DFT results

the reaction CCHCHCHCHC* + O* → CCHCHCCHC* + OH* on Ru(10-11) by harmonic transition-state theory on optB88-vdW//rev-vdW-DF2 (remark: the same calculation in rev-vdW-DF2 missed its lab check on barriers) → base-10 logarithm of the per-site forward rate constant in s⁻¹ at 200 °C and unit coverages -0.8, base-10 logarithm of the per-site forward rate constant in s⁻¹ at 300 °C and unit coverages 1.7, base-10 logarithm of the per-site forward rate constant in s⁻¹ at 400 °C and unit coverages 3.5, log10 of the reverse rate constant in s⁻¹ at 300 °C, per site at unit coverages 2.4
carbon-depositing step CCCC* → CCC* + C* on the (321) face of molybdenum by harmonic transition-state theory on rev-vdW-DF2 (remark: this method missed its lab check on barriers; the saddle has no imaginary mode on a rigid slab) → log10 of the rate constant of the forward reaction in s⁻¹ at 200 °C 1.8, log10 of the rate constant of the forward reaction in s⁻¹ at 300 °C 3.7, log10 of the rate constant of the forward reaction in s⁻¹ at 400 °C 5.1, log10 of the reverse rate constant in s⁻¹ at 300 °C, per site at unit coverages 1.3
the reaction SiBr2I2* → SiBrI2* + Br* on Si-terminated tetragonal MoSi2(112) by harmonic transition-state theory on RPBE//rev-vdW-DF2 (remark: an adsorbate has partly split; the barrier may be far too high, as the path may not begin at the reactant's lowest pose; the saddle is mainly another motion than the bond's breaking) → log10 of the rate constant of the forward reaction in s⁻¹ at 200 °C 0.4, log10 of the rate constant of the forward reaction in s⁻¹ at 300 °C 2.5, log10 of the rate constant of the forward reaction in s⁻¹ at 400 °C 3.9
decomposition of N₂* to 2 N* on Al-terminated Al₃Ta(110) by harmonic transition-state theory on r2SCAN+rVV10//rev-vdW-DF2 (remark: the same calculation in rev-vdW-DF2 missed its lab check on barriers) → log10 of the rate constant of the forward reaction in s⁻¹ at 200 °C 11.2, log10 of the rate constant of the forward reaction in s⁻¹ at 300 °C 11.6, log10 of the rate constant of the forward reaction in s⁻¹ at 400 °C 11.8, log10 of the reverse rate constant in s⁻¹ at 300 °C, per site at unit coverages -3.1, log10 of the reaction probability per gas-surface collision at 300 °C -5.2
the reaction SiBr* + H* → HBr* + Si* on Si-terminated C54-TiSi2(111) by harmonic transition-state theory on rev-vdW-DF2 (remark: this method missed its lab check on barriers; only an estimate, as no saddle converged) → base-10 logarithm of the per-site forward rate constant in s⁻¹ at 200 °C and unit coverages -1.9, base-10 logarithm of the per-site forward rate constant in s⁻¹ at 300 °C and unit coverages 0.8, base-10 logarithm of the per-site forward rate constant in s⁻¹ at 400 °C and unit coverages 2.7
elementary step SiCl₂CH₃* + * → CH₃* + SiCl₂* on Cu(111) by harmonic transition-state theory on optB88-vdW//rev-vdW-DF2 (remark: the same calculation in rev-vdW-DF2 missed its lab check on barriers) → log10 of the rate constant of the forward reaction in s⁻¹ at 200 °C -1.2, log10 of the rate constant of the forward reaction in s⁻¹ at 300 °C 1.2, log10 of the rate constant of the forward reaction in s⁻¹ at 400 °C 2.8, log10 of the reverse rate constant in s⁻¹ at 300 °C, per site at unit coverages 9.5
the reaction Rh(C2H4)2(acac)* → Rh(C2H4)2* + acac* on Rh(111), acac: acetylacetonate by harmonic transition-state theory on r2SCAN+rVV10//rev-vdW-DF2 (remark: the same calculation in rev-vdW-DF2 missed its lab check on barriers; it probably has a faster way to split; the slab's lower magnetic state isn't used) → log10 of the rate constant of the forward reaction in s⁻¹ at 200 °C 7.9, log10 of the rate constant of the forward reaction in s⁻¹ at 300 °C 8.9, log10 of the rate constant of the forward reaction in s⁻¹ at 400 °C 9.7, log10 of the reverse rate constant in s⁻¹ at 300 °C, per site at unit coverages 7.0, log10 of the reaction probability per gas-surface collision at 300 °C 0.0
reaction H2* → 2 H* on Ir(111) precovered with 1.2 (MeCp) per nm², simulation cell of 1.61 nm² in the surface plane by harmonic transition-state theory on r2SCAN+rVV10//rev-vdW-DF2 (remark: the same calculation in rev-vdW-DF2 missed its lab check on clean surfaces' barriers; a stray imaginary mode, so a lower structure may lie near; the saddle is mainly another motion than the bond's breaking) → log10 of the rate constant of the forward reaction in s⁻¹ at 200 °C 11.7, log10 of the rate constant of the forward reaction in s⁻¹ at 300 °C 11.9, log10 of the rate constant of the forward reaction in s⁻¹ at 400 °C 11.9, log10 of the reverse rate constant in s⁻¹ at 300 °C, per site at unit coverages 5.8, log10 γ (reaction probability per gas-phase collision with the surface, no blocking by the layer, 300 °C) -0.4
Al(C₂H₅)* + H* → Al* + C₂H₆* on Al/Ni-terminated NiAl(110) by harmonic transition-state theory on rev-vdW-DF2 (remark: this method missed its lab check on barriers) → base-10 logarithm of the per-site forward rate constant in s⁻¹ at 200 °C and unit coverages -5.0, base-10 logarithm of the per-site forward rate constant in s⁻¹ at 300 °C and unit coverages -1.9, base-10 logarithm of the per-site forward rate constant in s⁻¹ at 400 °C and unit coverages 0.3, log10 of the reverse rate constant in s⁻¹ at 300 °C, per site at unit coverages 2.7
the reaction Ta(CH3O)* + H* → Ta* + CH3OH* on Si-terminated TaSi2(10-12) by harmonic transition-state theory on RPBE//rev-vdW-DF2 (remark: the saddle is only one stage's, and another may be higher; DFT didn't follow the whole path) → base-10 logarithm of the per-site forward rate constant in s⁻¹ at 200 °C and unit coverages -13.5, base-10 logarithm of the per-site forward rate constant in s⁻¹ at 300 °C and unit coverages -8.9, base-10 logarithm of the per-site forward rate constant in s⁻¹ at 400 °C and unit coverages -5.6, log10 of the reverse rate constant in s⁻¹ at 300 °C, per site at unit coverages 13.1
the reaction MoO(NH3)Cl* → MoOCl* + NH3* on Mo/N-terminated β-Mo2N(001) by harmonic transition-state theory on optB88-vdW//rev-vdW-DF2 (remark: the same calculation in rev-vdW-DF2 missed its lab check on barriers) → log10 of the rate constant of the forward reaction in s⁻¹ at 200 °C 7.3, log10 of the rate constant of the forward reaction in s⁻¹ at 300 °C 8.4, log10 of the rate constant of the forward reaction in s⁻¹ at 400 °C 9.1
the reaction Ti(CH3NCH2)(N(CH3)2)3* → Ti(N(CH3)2)3* + CH3NCH2* on Al-terminated Al3Ti(110) by harmonic transition-state theory on RPBE//rev-vdW-DF2 (remark: the barrier may be too low, as DFT didn't follow the whole path) → log10 of the rate constant of the forward reaction in s⁻¹ at 200 °C 3.5, log10 of the rate constant of the forward reaction in s⁻¹ at 300 °C 5.0, log10 of the rate constant of the forward reaction in s⁻¹ at 400 °C 6.1, log10 of the reverse rate constant in s⁻¹ at 300 °C, per site at unit coverages 0.7